Computed values

4H-SiC, silicon-site scandium next to a silicon-site vacancy, hexagonal and quasi-cubic Si sites, net spin 2 μB at charge -1 and 3 μB at charge -2, metastable configuration at charge -1 by DFT-r2SCAN (remark: the same atoms are lower as another defect; may be a broken-symmetry spin state; the spin is unsure; the pair isn't bound at some charges; such values missed their lab check) => spectral width of the emission at T = 0 K (e⁻ capture, initial q = -1) 0.32 eV, emission FWHM at 0 K for hole capture in charge state -2 0.31 eV
bare (110)-oriented rutile GeO₂ surface, etch step *Ge + *OH + HBr(g) → *Ge-Br + H2O(g) (HBr turning OH into H2O; once the site has reacted with 1 HBr), A_cell = 1.07 nm² by r²SCAN+rVV10 (remark: sensitive to the slab's thickness) => pre-reaction highest occupied energy level of the slab with respect to vacuum -7.97 eV, lowest unoccupied level of the slab relative to the vacuum level before reaction -5.82 eV, μ⊥(TS) − μ⊥(initial surface) per cell, positive toward the vacuum 0.11 e Å
AlCl3 adsorbed on Al-terminated Al3Ta(110) precovered with 3.6 N(CH3)2 per nm², 1.4 nm² cell by optB88-vdW//rev-vdW-DF2 (remark: the same calculation in rev-vdW-DF2 missed its lab check on clean surfaces) => adsorption energy E_ads (negative = bound) -1.82 eV, E_ads − E_ads(clean surface), positive if weaker 0.48 eV
In2O3 (Ia-3) with Sb on 1.56% of the In sites (4.8×10²⁰ cm⁻³), periodic array of neutral dopants, site beside 6 O, at the undoped r2SCAN lattice, no spin-orbit coupling by TASK on r²SCAN geometries (remark: not checked against measurements) => band velocity renormalization v/v_undoped at the Fermi surface (corrected for Brillouin-zone folding) 1.04, Bloch character of the unfolded band at the Fermi energy 89 %, site-projected band weight on Sb (Fermi surface) 3.7 %, host band weight on the substitution site before doping (at the Fermi surface) 0.9 %
α-cristobalite SiO2(101) with 4.9 single silanols per nm², band of the bend of OH bonded to Hf and Si (one mode per cell) at the reacting site after the step O-HfCl3* + iPrOH → O-HfCl2(OiPr)* + HCl (earlier: HfCl4 binds at O-H and loses Cl as HCl), 1.6 nm² cell by r²SCAN+rVV10 (remark: such values missed their lab check in r2SCAN+rVV10; the product may have lower forms) => ω_harm 1101 cm-1
ZnSe:Li (F-43m, N_Li = 3.4×10²⁰ cm⁻³, 1.56% of Zn sites), regularly spaced neutral dopants, constrained to the pristine r2SCAN cell, no SO coupling by DFT-r2SCAN (remark: the same calculation in HSE06 missed its lab check) => optical band gap widening of the undoped host with the same number of holes in the rigid-band model 0.186 eV, hole optical mass from rigid-band filling of the pure host to the same carrier concentration 0.680 m_0, unscreened ħω_p (undoped host, rigid bands, same hole concentration) 0.835 eV
gas-phase electron-impact dissociative ionization e + WF₂Cl₄ → WFCl₄⁺ + F + 2e by CCSD(T)//ωB97X-D3(BJ) (remark: not checked against measurements; some of this molecule's thresholds have a large triples correction) => 0 K thermochemical threshold energy 12.55 eV
a-HfO₂, initially bare, with O swapped for 2 F at 7.5 nm⁻², recoil ejection of HfF from the surface, E_recoil = 15.19 eV applied to HfF as a whole along the outward surface normal, 1 Hf-O and 5 Hf-F surface bonds, Hf 2.21 Å below the topmost atom, 1.19 nm² cell, 0 K, single trajectory, desorbing fragment = kicked atoms and any ligands dragged along, minus those lost by r²SCAN molecular dynamics (remark: may be off, as the trajectory didn't conserve energy well; a learned potential made the glass) => kinetic energy associated with the fragment's normal velocity at 142.19 fs 4.19 eV, kinetic energy associated with the fragment's normal velocity at 166.19 fs 4.54 eV, kinetic energy associated with the fragment's normal velocity at 190.19 fs 5.04 eV, kinetic energy associated with the fragment's normal velocity at 214.19 fs 4.05 eV, kinetic energy associated with the fragment's normal velocity at 241.14 fs 2.88 eV
amorphous Y2O3, one triplet O2 molecule, at one cell's bottleneck, centred 1.78 Å from the nearest atom of the undisturbed glass, closest contact O to O 2.12 Å by rev-vdW-DF2 on r²SCAN+rVV10 geometries (remark: not checked against measurements; a learned potential made the glass; bonds of the glass change; the search can miss sites where the gas takes an electron or reacts; for the intact gas, which may also react with the glass; the gas reacts beyond the saddle; the gas is partly an ion, which semilocal DFT favours; some of the gas's spin passes to the glass; a lower path may be missing; counted from a lower form of the glass; the top is approximate, as no saddle converged) => ETS − E_min for diffusion (TS: highest point of the easiest path through the glass, min: lowest-energy site) 2.78 eV
unmodified NiAl (110) surface, ordered monolayer of the alcohol C12H26O (R-OH → RO* + ½ H2, R = dodecyl), surface density 4.33 molecules per nm², 1 in each cell by rev-vdW-DF2 => N_gauche in the tails 0 per cell, mean count of surface attachment bonds 2 per molecule, bond length ⟨r(O_mol–Al_surf)⟩ 1.97 Å
clean AlN(000-1)-2×2 with Al adatoms, reaction AlCl3(g) → AlCl2* + Cl* (dissociative adsorption; AlCl2 goes to the N rest atom and Cl to the Al adatom) at an adatom and the nearest rest atom (bare Al and bare N), 1.00 nm² cell by HSE06-D3(BJ)//r²SCAN+rVV10 (remark: r2SCAN+rVV10 missed its lab check on barriers) => forward barrier from the adsorbed state 0.55 eV, energy of the activated complex with the isolated reactants taken as zero -5.20 eV, reverse barrier 1.36 eV
•Si≡Si_2O defect in the near-interface region of HfO₂/SiO₂ on (001)-oriented Si (structural model 2), 0.5 Å into the Si from interface 1, the upper (001) face of Si against SiO2, total charge 0, reaction: Si• + H2 → Si-H + H by DFT-HSE06 (remark: one path at one site in one model; this method missed its lab check) => ΔE_rxn (separated reactants → separated products) 0.89 eV